Computed values

4H-SiC in P63mc, Mg on Si's site next to vanadium (V, which isn't a vacancy) on Si's site, 4H polytype, charge -2, C1 symmetry by RPBE at r2SCAN's lattice → mean separation of the defect's magnesium atom from 4 neighbouring carbon atoms 2.086 Å